Computed values

Ba1 Ca2 Ga2 Ge2 (Immm, no. 71)
functional: DFT (r2SCAN)
germanium 4s occupation number per atom: 1.5
occupied Ge 4s band center relative to the Fermi level: -8.21 eV
germanium 4p occupation number per atom: 3.7
occupied Ge 4p band center relative to the Fermi level: -1.97 eV

NaHgMnCl5 (C2/c)
functional: hybrid DFT (HSE06)
theoretical energy gap: 3.22 eV

Hf2 Pt9 Ta1 (P4/mmm, no. 123)
functional: DFT (r2SCAN)
size of the Ta NMR quadrupolar coupling C_Q: 505 MHz
highest Ta NQR frequency: 108 MHz

Na2HgSiS4 (I-4)
functional: r²SCAN+rVV10
effective mass of electrons in the (001) plane: 0.37 mₑ
electron effective mass m_e* along the c direction: 0.38 mₑ

Co1 Ga5 Y3 (P-62m, no. 189)
functional: DFT (r2SCAN)
modulus of elasticity in shear: 62.9 GPa
Young's modulus E: 153 GPa
Poisson ratio: 0.22
theoretical density: 6.51 g/cc
bulk modulus of elasticity: 89.8 GPa
elastic anisotropy index Aᵁ: 0.30

Sc1 Sn1 Te3 (P2_1/m, no. 11)
functional: r²SCAN+rVV10
lightness in the CIE L*a*b* color space: 67
CIELAB a*: -2
CIE b*: -2
chroma C*: 3

NbIrSe4 (Pmn21)
functional: r²SCAN+rVV10
average Ir Bader charge: 0.08 e
average Nb Bader charge: 1.72 e
average Se Bader charge: -0.45 e

Br4 Ca1 La1 (C2/c, no. 15)
functional: r²SCAN+rVV10
reflectance at 450 nm: 13 %
reflectance at 550 nm: 15 %
reflectance at 633 nm: 20 %
reflectance at 650 nm: 20 %

Ni8 Sc1 Zr3 (R3m, no. 160)
functional: DFT (r2SCAN)
closest Ni–Ni contact distance: 2.42 Å
nearest-neighbour Zr–Ni distance: 2.79 Å
nearest-neighbour Sc–Ni distance: 2.81 Å

KLuBeSe3 (Cmcm)
functional: r²SCAN+rVV10
energy separation between the two highest valence bands: 0.00 eV

Au3 Ir2 Zr3 (P-62m, no. 189)
functional: DFT (r2SCAN)
λ at the reflectance dip: 540 nm
minimum reflectance of the dip: 46 %

Al2 Mg1 Pd5 (Pbam, no. 55)
functional: DFT (r2SCAN)
ΔH_f: -0.76 eV/atom